Calculated properties

[HSE06] MnS2 (R-3m, #166): magnetic moment = 1.00 μB/atom
[HSE06] Pb4CdS3Se2 (I4/mmm): computed direct band gap = 1.032 eV